SCAN0 run on trigonal SrPbWO6 in P312, no. 149 finished: calculated min. direct gap = 3.814 eV
GGA-PBEsol run on cubic CrPb4 in Im-3m, no. 229 (remark: not the ground state; without LO-TO splitting) finished: ω_max(Γ) = 184 cm-1
GGA-PBEsol run on Na2LiRhCl6 in R3, +1.6% uniaxial strain along [0001], other dimensions held finished: static relative permittivity = 5.9
HSEsol run on Ca2ZnNi2 in Immm, +1.6% biaxial strain in the (100) plane finished: lowest optical phonon frequency at Γ (imaginary shown as negative) = 99.42 cm-1
optB88-vdW run on monoclinic LiPbBr3 in P21/m, no. 11 finished: V/N = 32.1 A^3/atom
HSE run on tetragonal Al2SiS in I-42d, no. 122, [100] axis strained uniaxially by -2% finished: calculated E_gap = 1.70 eV
r2SCAN+D3(BJ)-ATM run on orthorhombic CaMg2CdO4 in Cmmm, no. 65, (001) plane strained biaxially by +3%, remaining dimensions unchanged finished: strain energy per atom = 21.20 meV per atom, average in-plane stress (σ_xx + σ_yy)/2 (tensile > 0) = 9.167 GPa
GFN1-xTB (tight binding) run on Ga7P5As2 in R3m finished: V/N = 22.9 A^3/atom
HSE run on orthorhombic MnS (manganese sulfide) in Cmc21, no. 36 finished: highest spin magnetic moment among all atomic sites = 4.327 μ_B; vs experiment: MnS (α, Fm-3m): ordered moment 5 μB (for Mn, low temperature, neutron diffraction)
r²SCAN run on Fr2AgBiBr2Cl4 in I4/mmm finished: length of lattice vector a = 7.718 Å, c-axis lattice parameter = 11.30 Å, theoretical density = 5.253 g/cc, average nearest-neighbor distance = 2.962 Å
HSE run on triclinic GePb2Si2C4Sn in P1, no. 1 finished: electron effective mass = 0.31 m₀
GGA-PBEsol run on tetragonal TaMoN in P4/nmm, no. 129 finished: electronic DOS in a window of about ±0.2 eV centered on the Fermi energy = 0.263 states/eV per atom
rVV10 run on monoclinic Sn2HfF8 in C2/m, no. 12 finished: formation energy from the elements = -3.08 eV/atom
GGA-PBEsol run on tetragonal CaLaNi in I4mm, no. 107 finished: electronic DOS in a window of about ±0.2 eV centered on the Fermi energy = 1.135 states/eV per atom, G_VRH = 15.31 GPa, E_VRH = 40.16 GPa, single-crystal elastic constant C11 = 81.36 GPa, single-crystal elastic constant C12 = 22.78 GPa, single-crystal elastic constant C13 = 18.19 GPa
r²SCAN run on MgSiO3 in R32, at 6 GPa finished: volume change = -2.460 %
r2SCAN+D4 run on orthorhombic Cu2ZnSiS2Se2 in Fmm2, no. 42 (remark: doubtful: it includes the strain energy of another functional's geometry) finished: formation energy from the elements = -0.59 eV/atom